First-principles data

| formula | theory | theoretical band gap of MoS2 [eV] |
|---|---|---|
| molybdenum disulfide/PbBi2Te4 heterobilayer | HSE06 with r²SCAN's spin-orbit shift | 2.07 |